Calculated properties

LDA gives the Ruddlesden-Popper phase Sr5Ti4O13 with 1 La-for-Sr and 1 Sc-for-Ti substitutions per 2 formula units (lowest-energy arrangement among those sampled, no residual stress, space group P1, a ≤ b on the ideal Ruddlesden-Popper lattice) (remark: not checked against measurements) an a of 3.857 angstrom, a b lattice parameter of 3.863 angstrom, a lattice parameter c of 35.732 angstrom, a cell volume per formula unit of 266.22 Å³, a mean metal–anion–metal bridging angle between octahedra of 169.4 ° and a largest deviation of α, β or γ from 90° of 0.2 °.

HSE06 ΔSCF on r²SCAN+rVV10 geometries predicts that a Cl atom (in Cl3Si; bonded to Si, and to Zn of the surface; Cl-Si 2.17 Å, Cl-surface Zn 2.42 Å) of the adsorbed product of the step Si2Cl6 → SiCl3* + SiCl3* (SiCl3 = trichlorosilyl) on clean (10-10) surface of wurtzite ZnO (areal coverage of 0.75 per square nanometer) (remark: its lab check passed, but had no case like this; the product may have lower forms) has a Cl 2p3/2 core ionization energy (relative to the vacuum level of the surface with no adsorbate, calibrated using one experimental peak) of 204.83 eV.

r²SCAN+rVV10 gives the reaction Me* → CH2* + H* (ligand's decomposition on a metal; following CH4 → Me* + H) on pristine Ta(110) surface (1.23 nm² slab cell) (remark: not checked against measurements) a reaction energy (ΔE_rxn) of -0.78 eV and a ΔE_r (product at best site found) of -1.03 eV.

PBEsol on r²SCAN geometries predicts that dissolved Y in TaN (P-62m) (rich limits set by the pure elements or spontaneous vacancies, ignoring other compounds) (remark: the same calculation in r2SCAN missed its lab check; may not be converged with the cell's size; this route is in doubt) has an equilibrium E_a for Ta-vacancy-assisted diffusion from the ground-state site, Ta-rich of 6.93 eV and an equilibrium E_a for Ta-vacancy-assisted diffusion from the ground-state site, N-rich of 4.24 eV.

r²SCAN on HSE06 geometries predicts that a Be dopant on an Al site (Be_Al) in aluminum nitride (charge 0, spin 1/2, about C3v symmetry, nucleus: Al with 4 N at 1.89 to 1.91 Å, 4.97 Å from the atom with the most spin, mean of 3 alike) (remark: the isotropic part lacks core polarization) has an a_iso(²⁷Al) of 2.10 MHz and an axial part b of the aluminum-27 hyperfine interaction (A∥ = A_iso + 2b) of 0.85 MHz.

RPBE ΔSCF on r²SCAN+rVV10 geometries predicts that a surface Cu atom (bonded to 8 Cu, and to C of the adsorbate; 0.1 Å above the adsorbate-free surface's top heavy atom; one of 2 alike) beside reacted InMe3 (split into CH3In (on Cu) and 2 × CH3 (on Cu)) on bare Cu(100) surface (areal coverage of 0.99 per square nanometer) (remark: its lab check passed, but had no case like this; other products may be lower) has a Cu 2p3/2 BE (vs. E_F, one-point calibration to experiment) of 932.62 eV and a ΔE_B(Cu 2p3/2) relative to the substrate line of -0.19 eV.

r²SCAN on r²SCAN+rVV10 geometries gives an O atom (bonded to C, and to Hf of the surface) of intact adsorbed W(CO)6 on fluorinated (-111) face of monoclinic-phase HfO2 carrying 18.3 fluorine atoms per square nanometer (areal coverage of 0.76 per square nanometer) (remark: the surface is metastable, as it has a lower form; a bond of the surface opens) a Q_Bader of O (ground state) of -1.22 e, an atoms-in-molecules (AIM) charge on O with the core vacancy present and its charge counted of -0.75 e and a number of electrons gained by the adsorbate on core-hole formation from Bader analysis, which overestimates the charge transfer of 0.08.

rev-vdW-DF2//r²SCAN+rVV10 predicts that the ligand transfer O* + COF2 → O-COF* + F*, which hands F to a top Al atom (originally bonded to 3 O) on amorphous Al2O3 at zero adsorbate coverage (lateral cell area of 1.11 nm²) (remark: not checked against measurements; a halogen has also taken the site of a surface O; one patch of a glass that a learned potential made) has a minimum ΔE_rxn over the sites sampled (separated reactants → product) of -2.93 eV.

PBEsol on r²SCAN+rVV10 geometries predicts that an orthorhombic (Pca2_1) Hf0.5Zr0.5O2(001) ferroelectric capacitor with N-terminated TiN(111) electrodes at zero bias (thickness 8 cation planes, ordered alloy, NaCl-type TiN strained to the film, abrupt single-domain model, cubic fluorite as the polarization reference, top interface with 1/2 additional O per outermost cation, polarization up (toward the top)) (remark: not checked against measurements; an electrode reconstructed; an electrode reconstructed in the reference capacitor; includes any change in the interface's reconstruction) has a relative formation energy ΔE_f (stoichiometric interface as zero, O2 reservoir at 0 K, uncorrected) of -1.68 eV per O added.

LAK with a full core hole on r²SCAN geometries predicts that an O atom (neighbours In at 1.97 Å (which has 5 O), In at 2.10 Å (6 O), In at 2.20 Å (5 O)) in amorphous In-Ga-Zn oxide (In:Ga:Zn = 10:1:1) (defect-free, quenched sample 5, 1 eV broadening, energy scale calibrated to ZnO's measured peak) (remark: not checked against measurements; a learned potential made the glass) has a maximum cross-section σ_max of the 1st of 4 O K-edge absorption peaks of 0.70 Mb, an O K-edge XAS peak cross-section (peak 2 of 4) of 0.63 Mb, an O K-edge absorption cross section at the 3rd of 4 peaks of 0.70 Mb and an O K-edge XAS peak cross-section (peak 4 of 4) of 0.56 Mb.

r²SCAN gives a free-standing 1.15 nm diameter [100] nanowire of Al3Hf (I4/mmm) (D022 structure, 24 atoms per repeat, as Al18Hf6, 300 K, current along the wire) (remark: not checked against measurements; partly reconstructed from the ideal cut) a G_ball (ΔE_F = -0.2 eV) of 3.20 G₀, a G_ball (ΔE_F = -0.1 eV) of 4.01 G₀, a G_ball (ΔE_F = +0.1 eV) of 6.14 G₀ and a G_ball (ΔE_F = +0.2 eV) of 4.70 G₀.

harmonic transition-state theory on RPBE//rev-vdW-DF2 predicts that the reaction HfCp2Cl2* + H* → HfCp2Cl* + HCl* on Hf/N-terminated HfN(100) (remark: only an estimate, as no saddle converged; a reactant or product has no intact minimum) has a log10 of the forward rate constant in s⁻¹ at 200 °C, per site at unit coverages of -15.7, a log10 of the forward rate constant in s⁻¹ at 300 °C, per site at unit coverages of -10.8 and a log10 of the forward rate constant in s⁻¹ at 400 °C, per site at unit coverages of -7.4.

ωB97M-V//ωB97X-D3(BJ) gives the reactant complex of the gas-phase protolysis Rh(hfac)(CO)2 + HN(CH3)2 → Rh(N(CH3)2)(CO)2 + Hhfac (singlet; Hhfac: hexafluoroacetylacetone (enol), hfac: hexafluoroacetylacetonate) (remark: not checked against measurements) an enthalpy relative to the separated reactants at 298 K of -43.5 kJ mol⁻¹.

TASK on r²SCAN geometries gives Ce-doped anatase TiO2 (I41/amd) with 6.25% of the Ti sites substituted (1.8×10²¹ cm⁻³) (periodic neutral impurities, r2SCAN lattice of the undoped host, spin-orbit coupling neglected) (remark: the same calculation in HSE06 missed its lab check; other states lie between the host-like edges) a calculated ΔE_g on doping (host-like band edges) of 0.062 eV.

B2GP-PLYP-D3(BJ)//ωB97X-D3(BJ) gives the gas-phase dissociative ionization e⁻ + Zr(SiH3)(NMe2)3 → Zr(SiH3)(NMe2)2 + NMe2⁺ (rearranged) + 2 e⁻ (remark: not checked against measurements) a thermochemical threshold E_th(0 K) of 9.90 eV.

GGA-PBEsol predicts that B at the Cu/α-Al2O3 coincidence phase boundary, (111) plane of Cu against the Al-terminated (0001) plane of α-Al2O3 (1 solute per 0.72 nm², 13:4 surface unit cell match, twist angle 13.9°, Al2O3 strain -4.2% and -4.2%) (remark: the same calculation in r2SCAN missed its lab check; an idealized interface, with no sites tried inside the Al2O3; the cell's two interfaces act on each other across the thin layer; a lower, rearranged form isn't counted; the fracture surfaces are metastable) has a ΔW_sep per solute atom (Rice-Wang), solute on the Cu fracture surface, negative for embrittlement of 1.46 eV.

ωB97M-V//r²SCAN+rVV10 predicts that the reaction Ge-H* + ZrCl4 → Ge-Cl* + ZrHCl3 (ligand's swap with surface hydrogen) on H-terminated Ge(100)-(2×1) with one H per dimer atom (1.28 nm² slab cell) (remark: not checked against measurements) has a barrier height referenced to the adsorbed state of 1.35 eV, an E_TS relative to separated reactants of 0.66 eV, an activation energy of the reverse reaction starting from the adsorbed products of 0.26 eV and an overall activation energy, largest rise from any state to a later one, with desorption included of 1.97 eV.

RPBE//rev-vdW-DF2 predicts that Cl transfer to the surface (SiH2Cl2* → SiH2Cl* + Cl*) on the Si-terminated (112) slab of tetragonal WSi2 with a preadsorbed W layer of 18.5 atoms nm⁻² (simulation cell of 1.24 nm² in the surface plane) (remark: the layer is metastable; only an estimate, as no saddle converged; it binds differently on the clean surface; further bonds break past the saddle) has a change in apparent activation energy relative to the clean surface, both measured from the gas phase of -3.53 eV.

RPBE ΔSCF on r²SCAN+rVV10 geometries predicts that a Cl atom (bonded to Ta, and to 2 Mo of the surface; one of 2 alike) of intact adsorbed TaCl5 on bare Mo(110) (coverage 0.89 per nm²) (remark: not checked against measurements; at best metastable, as a reacted form is lower) has a ΔE_B(Cl 2p3/2) + Φ(adsorbate-free surface), relative to the average over 5 Cl bonded to Ta in gaseous TaCl5 of -2.22 eV.

ωB97M-V//ωB97X-D3(BJ) predicts that the reactant complex of the gas-phase reaction MoCp2 + SiH(OSiH3)3 → MoH(Si(OSiH3)3)Cp2 (triplet; second reactant: a molecular model of a hydride; surface modeled: silica) (remark: not checked against measurements) has an enthalpy relative to the separated reactants at 298 K of -23.6 kJ mol⁻¹.

r²SCAN with half a core hole predicts that an O atom (neighbours Ga at 1.83 Å (which has 5 O), Ga at 1.96 Å (5 O), In at 2.26 Å (5 O)) in a-In–Ga–Zn–O with cation ratio In:Ga:Zn = 2:3:1 (1 eV broadening applied, energies calibrated with the experimental ZnO peak, for defect-free quenched realization 1 after reorganising to a lower-energy structure) (remark: such values missed their lab check; a learned potential made the glass) has a photon energy at which the O K-edge absorption cross section first reaches 0.25 Mb of 531.68 eV, a centre of gravity of the oxygen K-edge X-ray absorption spectrum over 528–548 eV of 538.72 eV, an oxygen K-edge absorption peak energy (1st of 2 peaks) of 534.3 eV and an O K-edge absorption peak energy (2nd of 2 peaks) of 539.5 eV.

RPBE ΔSCF on r²SCAN+rVV10 geometries gives a C atom (in C11H10Co2O5; bonded to H, C and 2 Co) of the adsorbed product of the step CCTBA → CO* + C11H10Co2O5* (CCTBA dissociates at its Co-C bond) on bare Ir(111) surface (areal coverage of 0.98 per square nanometer) (remark: not checked against measurements; the product may have lower forms; a charge-transfer final state, so the main line may lie higher) a core-level C 1s binding-energy shift (relative to C bonded to H, C and 2 Co in gaseous CCTBA, after adding the adsorbate-free surface's work function) of -1.33 eV.

r²SCAN+rVV10 gives Sc-doped polar orthorhombic Hf0.25Zr0.75O2 (Pca2₁) with Sc on 12.5% of cation sites and charge-compensating vacancies on 3.12% of O sites (unstressed, a single quasi-random Zr21Hf7Sc4O62 supercell, uniform P reversal in which polar and spacer layers trade places) a volume per cation site (TS) of 33.68 Å³ and a calculated E_g (at the transition state) of 4.23 eV.

HSE06 on r²SCAN geometries predicts that an O atom (neighbours Ga at 1.88 Å (which has 4 O), Ga at 2.01 Å (5 O), In at 2.13 Å (5 O), In at 2.48 Å (5 O); 3.34 Å from the defect) at an O vacancy holding one H (charge +1; as H on metal; the missing O was bonded to 1 In, 1 Ga and 2 Zn; nearest metals In at 2.0 Å, Zn at 2.1 Å, Zn at 2.3 Å, Ga at 2.5 Å and In at 3.6 Å) in a-In–Ga–Zn–O with cation ratio In:Ga:Zn = 3:2:1 (remark: such values missed their lab check; a learned potential made the glass; includes a lasting rearrangement of the glass) has a nuclear quadrupole coupling constant C_Q of ¹⁷O of 3.15 MHz and a quadrupolar asymmetry of 0.79.

harmonic transition-state theory on optB88-vdW//rev-vdW-DF2 gives the surface reaction N(CH3)2_ads → CH3NCH2_ads + H_ads on tetragonal MoSi2(110) terminated by both Mo and Si atoms (remark: the same calculation in rev-vdW-DF2 missed its lab check on barriers) a log10 of the forward rate constant in s⁻¹ at 200 °C of 3.2, a log10 of the forward rate constant in s⁻¹ at 300 °C of 4.7, a log10 of the forward rate constant in s⁻¹ at 400 °C of 5.8 and a log10 of the reverse rate constant in s⁻¹ at 300 °C, per site at unit coverages of 2.5.

r²SCAN+rVV10 gives one Cr atom on free-standing monolayer 1H-MoS2 with one S vacancy in the upper face, at 2% biaxial tension (where it lands from above) a Bader charge of Cr of 0.72 e, a Hirshfeld moment on Cr of 4.13 μB, a total spin moment of the cell of 4 μB and a r_min(Cr–Mo) of 2.71 angstrom.

binary-encounter-Bethe (BEB) theory on G0W0 levels//ωB97X-D3(BJ) gives gaseous SiFI2 (name: fluorodiiodosilyl radical) (remark: this method missed its lab check) a maximum of the total ionization cross section σ_ion(E) for electron collisions of 14.6 Å².

RPBE//rev-vdW-DF2 predicts that SiHCl3(ads) → SiHCl2(ads) + Cl(ads) over Cl-precovered (8.5 per nm²) Co/Si-terminated CoSi(100) (simulation cell of 1.17 nm² in the surface plane) (remark: the saddle has no imaginary mode on a rigid slab; the layer rearranges into a higher form than its reference, and a lower one may exist; any barrier to entering the layer is left out) has an E_TS − E(gas-phase reactant) of 4.58 eV.

LAK on r²SCAN geometries gives Cd-doped AlSb (F-43m, 6.25% of Al sites substituted, 1.1×10²¹ cm⁻³) (non-SOC calculation, ordered array of charge-neutral dopants, undoped r2SCAN+rVV10 cell parameters) (remark: not checked against measurements) a relative band velocity at E_F (doped/undoped, with the dopant-array band-folding correction) of 0.98, a Bloch spectral weight of the unfolded band at the Fermi level E_F of 71 %, a cadmium admixture in the band at the Fermi energy of 5.2 % and a contribution of the replaced host atom to the band at the Fermi surface before doping of 1.0 %.

HSE predicts that an Au–N defect pair (Au_Si–N_Si) in silicon (lowest formation energy configuration for each q) (remark: the spin is unsure) has an E(0/-1) - E_VBM of 0.74 eV, a pressure coefficient of the (0/-1) transition level relative to the valence band maximum of 0 meV/GPa and a pressure coefficient of E_C − ε(0/-1) of -18 meV/GPa.

ωB97M-V//ωB97X-D3(BJ) predicts that the gas-phase ligand-exchange reaction Ni(CH2CHCH2)2 + GeH4 → NiH(CH2CHCH2) + GeH3CH2CHCH2 (remark: not checked against measurements; the saddle lies below the separated products) has a H(TS) − H(separated reactants) at 298 K on the singlet (S = 0) surface of 77.9 kJ mol⁻¹.

HISS gives nitrogen vacancy (V_N) in the vicinity of the Al2SiO5/GaN(0001) interface (6.2 Å into the GaN from interface 2, the N face, (000-1), of GaN against Al2SiO5, total charge +2, reaction: H in the N vacancy → the vacancy + H on a nearby anion) (remark: one path at one site in one model; not checked against measurements) an activation energy of the forward reaction of 2.57 eV.